Crystal; Space group; System; Functional; Remark; Calculated Eg [eV]
Rh4CoPtAl6; P4/mmm; -; DFT-LDA; -; 0.00
Rb2AuCuTe2; C2/m; -; r2SCAN meta-GGA; -; 1.62
C3H9Br2IO; C2/c; -; r2SCAN meta-GGA; doubtful: the k-points may have missed a band edge, or a crossing of bands; 2.64
V2MoO8; Cmm2; +0.75% uniaxial strain along [100]; GW (G₀W₀@r²SCAN); -; 2.00